crystal; space group; functional; shear elastic modulus [GPa]; elastic modulus [GPa]
W₃NiB₃; Cmcm, orthorhombic; DFT-r2SCAN; 214; 535